Within r²SCAN, Ti7Zn (No. 139) is found to have an average partial charge on titanium by Bader partitioning of 0.23 e and an average partial charge on zinc by Bader partitioning of -1.59 e.